Simulation summary

Q: What does DFT-r2SCAN give for L12 FePd3 [Pm-3m] (at 7.5 GPa)?
A: The magnetic moment per atom is 1.1 μB per atom.
In the lab, FePd3 (Cu3Au type, Pm-3m) at ambient pressure shows a saturation moment per atom of 1.06 μB (300 K).